Simulation summary

non-crystalline InGaZnO4, Zn atom (bonded to 4 O; 2.77 Å from the defect) at an O vacancy (charge +2; the missing O was bonded to 1 Ga and 2 Zn; nearest metals Zn at 1.9 Å, Ga at 2.1 Å, Zn at 2.6 Å, Zn at 2.8 Å and Zn at 3.3 Å) by LAK on r2SCAN geometries (remark: such values missed their lab check; a learned potential made the glass) -> quadrupole coupling C_Q of ⁶⁷Zn 11.3 MHz